* C15 NaPt2: DFT (r2SCAN) Re εr at 633 nm wavelength -21, ε2 at 633 nm 27
* CaIr2Ga3 [No. 63]: DFT (r2SCAN) main component Vzz of the EFG tensor at Ca -2.34 ×10²¹ V/m², (Vxx − Vyy)/Vzz at the Ca site 0.01, Ca quadrupolar coupling constant CQ (absolute value) 2.31 MHz, highest pure quadrupole resonance frequency of calcium 0.495 MHz